{"formula": "CFC(O)O adsorbed on Ru(0001)", "xc": "optB88-vdW//rev-vdW-DF2", "remark": "the same calculation in rev-vdW-DF2 missed its lab check", "formation energy (against H2O(g), CH4(g), HF(g) and H2(g)) [eV]": 3.36}